- cassiterite (SnO2), nearest-neighbor Ta_Sn–V_Sn pair, charge -2, spin 1/2, about C1 symmetry, nucleus: Sn with 6 O at 2.02 to 2.08 Å, 2.07 Å from the atom with the most spin: DFT-HSE06 (remark: the isotropic part lacks core polarization) tin-119 hyperfine tensor eigenvalue with the smallest absolute value 231 MHz, intermediate-magnitude principal value of the ¹¹⁹Sn hyperfine tensor 239 MHz, largest-magnitude principal value of the ¹¹⁹Sn hyperfine tensor 251 MHz